RPBE//r²SCAN+rVV10 run on α-quartz SiO2(10-10) with 7.6 vicinal silanols per nm², etch step (*O)2Si(OH)2 + H2O(g) + H2O(g) → (*O)Si(OH)3 + *OH + H2O(g) (H2O breaking the Si-O back bond, with a second H2O as the proton's relay; once the site has reacted with 1 H2O), 1.31 nm² cell (remark: not checked against measurements) finished: co-adsorption energy of both molecules before reaction (negative if bound) = -0.59 eV, reaction energy (from the separated reactants to the separated products) = 0.57 eV, reaction energy (from the separated reactants to the separated products, at the best site found) = 0.09 eV, reaction energy (from the separated reactants to the adsorbed products, before desorption) = 0.55 eV
HSE06-D3(BJ)//r²SCAN+rVV10 with a CCSD(T) cluster correction run on β-Si3N4(0001) with 6.0 × 10¹⁴ F/cm² and 6.0 × 10¹⁴ NH/cm², etch step (*N)2(*NH)SiF + HF(g) + H2O(g) → (*N)(*NH)SiF2 + *NH + H2O(g) (HF breaking the Si-N back bond (to *N), with H2O as the proton's relay), periodic slab with a lateral area of 1.50 nm² (remark: not checked against measurements) finished: co-adsorption energy of both molecules before reaction (negative if bound) = -0.82 eV, reaction energy (from the separated reactants to the separated products) = 0.18 eV, reaction energy (from the separated reactants to the adsorbed products, before desorption) = -0.21 eV